First-principles data

Formula	Space group	Case	Functional	Remark	E_form [eV per atom]
La3GaAl4O12	Cm	-	rMS-RPBEl	doubtful: it includes the strain energy of another functional's geometry	-2.9
KGaS2	Pna2_1	-	MACE-MPA-0 (machine-learned potential)	-	-1.0
MnNi4Si4Ge2	C2	-	WC	doubtful: it includes the strain energy of another functional's geometry	-0.2
LaYCu2Hf4N8	Amm2	-	vdW-DF-cx	doubtful: it includes the strain energy of another functional's geometry	-1.7
Na3LiNpO5	Cm	-	PBEsol	-	-2.3
Ta2W2MoS10	Cm	-	optB88-vdW	doubtful: it includes the strain energy of another functional's geometry	-1.2
MgInBi	F-43m	-	r²SCAN	-	-0.1
Ti3InAl4N8	P3m1	-	PET-OMat-S (machine-learned potential)	-	-1.1
Cd3Zn3S4Se2	Cm	-	PBEsol	-	-0.7
GaAl2B2P3N2	Imm2	-	LAK	doubtful: it includes the strain energy of another functional's geometry	-0.2
W2SnS5Te	Cm	two-dimensional crystal, 1 layer	r2SCAN+rVV10	-	-0.4
Ti6TlSnC2	Fm-3m	-	LDA	-	-0.6